Simulation summary

| formula | space group | system | functional | remark | result |
|---|---|---|---|---|---|
| Cu$_{2}$GeO$_{4}$ | Fddd, #70 | (110) in-plane biaxial strain of +2%, no out-of-plane cell relaxation | CHGNet 0.3.0 (machine-learned potential) | - | elastic strain energy 3.775 meV per atom; mean in-plane stress σ$_{∥}$ (positive = tensile) 2.691 GPa |
| F$_{6}$PbZn | R$\bar{3}$, #148 | +3% [1$\bar{1}$00] uniaxial strain, lateral dimensions fixed | PBEsol | - | elastic strain energy 1.550 meV per atom; σ$_{uniaxial}$ (tensile > 0) 1.145 GPa |
| beryllia (BeO) | P4$_{2}$/mnm, #136 | +3% (110) biaxial strain | optPBE-vdW | - | elastic strain energy 17.79 meV per atom; mean in-plane stress σ$_{∥}$ (positive = tensile) 12.74 GPa |
| Al$_{2}$BInN$_{4}$ | P$\bar{4}$2m, #111 | under uniaxial strain of +2.4% in the [001] direction | r2SCAN | - | elastic strain energy 4.071 meV per atom; σ$_{uniaxial}$ (tensile > 0) 5.592 GPa |
| RbYS2 | P63/mmc | +2.25% biaxial strain in the (10-10) plane, other dimensions held | r²SCAN-L | - | elastic strain energy 8.218 meV per atom; mean in-plane stress σ$_{∥}$ (positive = tensile) 2.270 GPa |
| Al$_{3}$AsGaSb$_{3}$ | Pmm2, #25 | (100) in-plane biaxial strain of +1.5%, no out-of-plane cell relaxation | r2SCAN | - | elastic strain energy 5.469 meV per atom; mean in-plane stress σ$_{∥}$ (positive = tensile) 2.046 GPa |
| Ge$_{3}$N$_{8}$SiSn$_{2}$ | R3m, #160 | under uniaxial strain of -0.75% in the [0001] direction | r2SCAN | - | elastic strain energy 0.816 meV per atom; σ$_{uniaxial}$ (tensile > 0) -3.263 GPa |
| Au$_{2}$C$_{2}$N$_{2}$OS | Pm, #6 | +1% (001) biaxial strain | r²SCAN+D3(BJ) | - | elastic strain energy 0.194 meV per atom; mean in-plane stress σ$_{∥}$ (positive = tensile) 0.170 GPa |
| CdMgS2 | Pmn21 | +2.4% uniaxial strain along [001] | r²SCAN-L | - | elastic strain energy 1.488 meV per atom; σ$_{uniaxial}$ (tensile > 0) 0.835 GPa |
| Cs2SnCl2I2 | I4/mmm | +1.6% biaxial strain in the (100) plane | LDA | - | elastic strain energy 2.631 meV per atom; mean in-plane stress σ$_{∥}$ (positive = tensile) 0.653 GPa |
| Ga5Al3Sb4As4 | Amm2 | -3% uniaxial strain along [100] | PET-OMat-S (machine-learned potential) | - | elastic strain energy 6.806 meV per atom; σ$_{uniaxial}$ (tensile > 0) -2.768 GPa |
| IrRhPt10 | C2/m | +4.5% biaxial strain in the (001) plane | HSE06 | doubtful | elastic strain energy 27.82 meV per atom |